Calculated properties

We ran rev-vdW-DF2 on the surface reaction CNH2_ads → NH2_ads + C_ads at the Al-terminated (100) surface of NiAl (remark: this method missed its lab check) and found that its intrinsic activation energy of the surface step, from the adsorbed reactant is 0.47 eV. We ran GGA-PBEsol on the solute element Al at the (111)-oriented free surface of rhodium metal [Fm-3m] (unreconstructed, with the B step (close-packed, with a triangular microfacet), on the vicinal (332) surface with terraces 12.3 Å wide, one Al per 8.0 Å of step, relative to Al in place of a top-layer Rh atom in the terrace's middle) (remark: not checked against measurements) and found that its relative energy of the solute on a step-edge Rh lattice site is -0.21 eV, its site energy for substitution of a top-layer Rh atom at the foot of the step is 0.23 eV, its site energy as a step-attached adatom (extra Rh atom referenced to the bulk) is 0.27 eV and its relative energy of the adatom-on-terrace configuration (additional Rh atom taken at the bulk energy per atom) is 1.20 eV. We ran r2SCAN-D4//ωB97X-D3(BJ) on gaseous La(NHMe)3 (name: tris(methylamido)lanthanum) (remark: not checked against measurements) and found that its vertical ionization energy is 6.65 eV, its adiabatic IE with rearrangement upon ionization is 6.67 eV, its adiabatic EA is 0.25 eV and its VDE (anion) is 0.34 eV. We ran r²SCAN on a carbon dopant on an oxygen site complexed with an yttrium dopant on a hafnium site (C_O–Y_Hf) in polar orthorhombic hafnia [Pca21] (charge -1, at a 4-fold site of O, C1 symmetry, local vibrational mode: the only one, an asymmetric Hf-C-Hf stretch) and found that its proportion of the vibrational mode's kinetic energy localised on the carbon of the defect is 0.85. We ran r2SCAN on r2SCAN+rVV10 geometries on intact adsorbed acetic acid on clean Cu2O(111) surface (coverage 0.81 per nm²) (remark: another termination may be more stable; the surface is metastable, as it has a lower form; includes a rearrangement of the slab) and found that its adsorbate-induced vacuum level shift relative to the adsorbate-free surface is -0.82 eV. We ran rev-vdW-DF2//r2SCAN+rVV10 on the etch step (*Ge)2(*GeH)Ge(NH2) + HCl(g) → (*Ge)2GeCl(NH2) + *GeH2 (HCl breaking the Ge-Ge dimer bond) on H-Ge(100) surface (2×1, 1 H on each dimer atom) (1.28 nm² cell) (remark: r2SCAN+rVV10 missed its lab check on barriers; a higher saddle may lie on the way) and found that its transition-state energy relative to the separated reactants is 0.70 eV and its E_a,rev is 1.33 eV. We ran transition-state theory on r2SCAN+rVV10 on one N2 molecule in glassy MgSiO3 (at one cell's bottleneck, centred 1.22 Å from the nearest atom of the undisturbed glass, closest contact N to Mg 2.15 Å) (remark: not checked against measurements; a learned potential made the glass; bonds of the glass change; counted from a lower form of the glass; uncertain by an order of magnitude or more; a real film may be far more permeable) and found that its decimal logarithm of the permeability P (mol m⁻¹ s⁻¹ Pa⁻¹) of that simulation cell in the dilute-gas limit at 25 °C is -66.0, its decimal logarithm of the permeability P (mol m⁻¹ s⁻¹ Pa⁻¹) of that simulation cell in the dilute-gas limit at 200 °C is -47.5, its decimal logarithm of the permeability P (mol m⁻¹ s⁻¹ Pa⁻¹) of that simulation cell in the dilute-gas limit at 400 °C is -38.0 and its decimal logarithm of the permeability P (mol m⁻¹ s⁻¹ Pa⁻¹) of that simulation cell in the dilute-gas limit at 900 °C is -28.4. We ran LC-ωPBE-D3(BJ)/SMD//B3LYP-D4 on the aqueous Si(OH)3-GeH3 + HF + H3O⁺ reaction (Si–Ge cleavage, SiGe cluster model) (3 further explicit waters, etchant at 1 mol/L, its parts already together, associative path) (remark: this method missed its lab check; in ωB97M-V/SMD it lies below a neighboring minimum, so is no barrier from that side) and found that its free energy of the third transition state (2 hydrogen transfers) relative to the isolated reactants at 25 °C is 80.8 kJ mol⁻¹. When a substitutional boron dopant complexed with a hydrogen interstitial defect (B_C–H_i) in carbon [Fd-3m] (net spin 1 μB at charge -1 and 0 μB at charge -2) is calculated with DD-r2SCAN (remark: the pair isn't bound at some charges), the configuration coordinate displacement ΔQ for the -1/-2 transition is 0.32 amu^½ Å and the largest atom displacement on changing charge state, -1/-2 is 0.07 Å. We ran r²SCAN on a phosphorus dopant on a carbon site complexed with a scandium dopant on a silicon site (P_C–Sc_Si) in 4H-silicon carbide (4H polytype, charge 0, on the C site with 4 Si at 1.89 Å and the Si site with 4 C at 1.88 to 1.89 Å, atom: Sc with 4 C at 2.08 to 2.38 Å, 1 P at 2.43 Å and 3 Si at 2.68 Å, part of the defect) and found that its net Bader charge on Sc in the ground state is 1.63 e. When the third intermediate in the aqueous cleavage of the Si-N bond of Si(CH3)(NH2)2-NHSiH3 (a cluster model of SiCN) by F⁻ with NH4⁺ (3 further explicit waters, etchant at 1 mol/L, its parts already together, associative path; at this point: adduct) is calculated with B3LYP-D4/C-PCM, the Si-N bond distance (bond to the leaving group) is 2.189 Å, the length of the new Si-F bond is 1.715 Å and the angle between the newly formed bond and the leaving-group bond is 175 deg. When the reaction Mo(CH2CHCH2)Cp(CO)2* + H* → MoCp(CO)2* + CH3CHCH2* on Mo(321) precovered with 10.8 H per nm² (1.67 nm² cell) is calculated with rev-vdW-DF2 (remark: this method missed its lab check on clean surfaces' barriers; an adsorbate's ring lies on the surface, and has nearly left its metal; the barrier may be too low, as DFT didn't follow the whole path), the activation energy relative to the separately adsorbed reactants is 0.93 eV. When one impact of a neutral 25 eV F atom on monolayer of MoS2 (incident along the normal, on a line that passes 1.44 Å from S at the top and 1.89 Å from S at the top, slab at 0 K, at the moment of the greatest force on the projectile) is calculated with r2SCAN+rVV10 on r2SCAN geometries (remark: not checked against measurements; one trajectory, not a mean), the system potential energy measured from that of the unperturbed target and the free projectile is 5.12 eV. We ran PBEsol on r2SCAN geometries on Pt migration by the vacancy mechanism in Ni2Al3 [P-3m1] (on Ni's site, paired with a vacancy of Ni) (remark: not checked against measurements) and found that its E_b(solute–vacancy), with E_b > 0 for attraction is 0.09 eV. We ran rev-vdW-DF2 on the reaction BH2* → BH* + H* on Pt(111) (remark: this method missed its lab check; no saddle was found on the path) and found that its top of the proposed energy profile, referenced to the adsorbed reactant is 0.00 eV. When an O atom (bonded to 3 Ga; 3.31 Å from the defect) at an O vacancy holding one H (charge -1; as H on metal; the missing O was bonded to 3 Ga; nearest metals Ga at 1.6 Å, Ga at 1.9 Å, Ga at 2.1 Å, Ga at 3.2 Å and Ga at 3.4 Å) in non-crystalline Ga2O3 is calculated with r²SCAN (remark: not checked against measurements; a learned potential made the glass; metals trap two of the electrons; without the cell's charged background, about 0.2 eV higher per unit of positive charge; with the core hole its sign may differ), the initial-state ΔBE(O 1s) vs. the O mean in the defect-free film is 0.45 eV and the defect-induced initial-state shift in the O 1s binding energy of the same atom is 0.00 eV.